{"formula": "In2BP2Sb", "sg": "P3m1", "xc": "DFT-PBEsol", "remark": "doubtful", "density of states within about 0.2 eV of the Fermi level [states/eV per atom]": 0.234}